Nb3RuCN2 in Imm2 was studied in DFT-PBEsol, where its atomic volume equals 11.5 Å³ per atom.
Within DFT (r2SCAN), Al$_6$Si$_5$ in R$\bar{3}$c (fixed Al$_6$Ge$_5$ cell) (remark: without LO-TO splitting) is found to have a top zone-centre optical mode of 398 cm-1.
Within MACE-MPA-0 (machine-learned potential), ScNiCuAl in F-43m is found to have a formation energy from the elements of -0.50 eV per atom.
Pb$_5$Si$_3$ in Pm was studied in MACE-MPA-0 (machine-learned potential), where its G$_{Hill}$ equals 11.91 GPa, its modulus of elasticity (Hill average) equals 32.76 GPa, its Hill-averaged Poisson ratio equals 0.375, its speed of sound (longitudinal, polycrystalline) equals 2.896 km s⁻¹, its transverse sound velocity v$_t$ of the polycrystalline aggregate equals 1.295 km s⁻¹ and its Debye temperature derived from elastic moduli equals 136.0 K.
Within vdW-DF3-opt2, BaCaGe4O10 in P1 (remark: doubtful: it includes the strain energy of another functional's geometry) is found to have a CaGe$_2$O$_5$–BaGe$_2$O$_5$ mixing energy (P$\bar{1}$ endmembers as reference) of 12.54 meV/atom.
Within DFT (r2SCAN), RhPd$_3$ in Pm$\bar{3}$m is found to have an electronic DOS in a window of about ±0.2 eV centered on the Fermi energy of 1.747 states/eV per atom, a directionally averaged bare plasma frequency of 7.440 eV and a directionally averaged resistivity–mean free path product of 4.342 10⁻¹⁶ Ω m².
SrGa2Te4 in I422 was studied in DFT (r2SCAN) (remark: doubtful), where its static dielectric constant κ equals 13.1.
Au2TiF6 in P-31m (on the lattice of Ag2TiF6) was studied in DFT-PBEsol, where its lowest optical phonon frequency at Γ (imaginary shown as negative) equals -57.06 cm-1.
Within hybrid DFT (HSE06), AlGaTe$_2$Se in Cc is found to have an atomic volume of 30.6 Å³ per atom.
Within r²SCAN+SOC, CsLi$_2$Cl$_3$ in Immm is found to have a formation energy from the elements of -2.14 eV per atom.
Within DFT (r2SCAN), TiK2H5 in P4/mmm is found to have an electronic DOS in a window of about ±0.4 eV centered on the Fermi energy of 0.357 states/eV per atom and a maximum site-projected spin moment of 0.699 μB.
Within DFT (r2SCAN), Zn4SeS2Te in I-4 (-2% biaxial strain in the (100) plane) is found to have an energy relative to the unstrained structure of 4.930 meV/atom and a mean in-plane stress σ$_∥$ (positive = tensile) of -1.804 GPa.